Calculated properties

| formula | method | remark | relative energy vs. the Cccm polymorph [meV/atom] |
|---|---|---|---|
| α-Ta | optB88-vdW | doubtful: it includes the strain energy of another functional's geometry | -97.34 |